Calculations on interstitial silver diffusion in cubic CoSi2 in Fm-3m with optB86b-vdW on r²SCAN geometries (remark: not checked against measurements) yield a ΔE (true interstitial − most stable form, on a host atom's site) of 0.51 eV.
Calculations on interstitial ruthenium diffusion in cubic HfN in Fm-3m with r²SCAN (remark: not checked against measurements) yield a ΔE (true interstitial − most stable form, on a host atom's site) of 0.13 eV.
With PBEsol on r²SCAN geometries, we obtain for interstitial tantalum diffusion in tetragonal Mo2N in I41/amd (remark: not checked against measurements; the host's order may not be its lowest; the perfect host can distort, which makes this less sure; the whole cell distorts, so it may depend on the cell's size; a lower, rearranged form of the interstitial may be missing) a ΔE (true interstitial − most stable form, on a host atom's site) of 0.40 eV.